Calculations on Cu2CaSi2 in I4/mmm, No. 139 (r2SCAN structure) with PBEsol yield a mean Fermi velocity of 8.48 ×10⁵ m/s.

Calculations on VHfP in Pnma, No. 62 (r2SCAN structure, axes b < a < c) with PBEsol yield a mean Fermi velocity of 3.23 ×10⁵ m/s.